r2SCAN predicts that Sr3SiO (Pnma) has a CBM effective mass of 0.19 m₀.

HSE06 gives a Sn atom occupying a P lattice site (next to 1 Ga and 3 In) in triclinic GaIn4P2As3 (P1, triclinic) (1 in 6) a computed width of the largest electronic gap close to EF of 0.385 eV and a computed occupied-unoccupied gap of 0.000 eV.

r2SCAN+rVV10 gives an Ag atom occupying a Cu lattice site (6-fold site) in cubic Cu3Ti3O (Fd-3m, cubic) (1 in 12) an energy of substitution of 0.70 eV.

MACE-MPA-0 (machine-learned potential) gives orthorhombic Ga2CuBa (Cmcm, orthorhombic) a K0 of 39 GPa.